Calculated properties

Tl<sub>3</sub>VSe<sub>4</sub> (I-43m) was studied in AMSET without the carriers' screening of phonons (r²SCAN's bands fitted to HSE06's, with spin-orbit coupling), where its ratio of POP to total scattering rate for electrons in the pristine crystal at T = 600 K equals 92 %, its n-type power factor anisotropy at 600 K (AMSET, best-axis peak over worst-axis value at the same doping) equals 1.0, its maximum n-type power factor along the best axis at 600 K (AMSET) equals 7.0 μW/(cm K²), its AMSET n-type conductivity at 600 K for n = 10¹⁹ cm⁻³ equals 2 S/cm and its electron mobility at n = 10¹⁹ cm⁻³ and 600 K (AMSET) equals 1 cm2/V·s.